DFT results

MgZrPdIn (F-43m) was studied in PET-OMat-S (machine-learned potential), where its minimum optical phonon frequency ω_min at the Γ point (imaginary modes negative) equals 69.22 cm^-1. Within DFT (PBEsol), orthorhombic Zr2AlKO6 (Pmmm, #47) (remark: doubtful) is found to have a hole eff. mass (directional harmonic avg.) of 2.130 m0. triclinic C7H6ClNO2 (P-1, #2) (at p = 3 GPa) was studied in TASK, where its computed minimum direct energy gap equals 4.050 eV. tetragonal Ga6CoBa (P4/mmm, #123) was studied in DFT (PBEsol), where its ΔHf equals -0.35 eV atom⁻¹.